Calculated properties

Q: What does LDA give for SrPbTi2O6 (space group Pmm2) (+3% shear strain between [001] and [100]) (remark: doubtful)?
A: The conduction-band effective mass is 0.70 m0.

Task: estimate the LDA result for ordered ScIn₀.₅Ga₀.₅O₃ (space group No. 146).
Answer: conduction-band effective mass 0.42 m0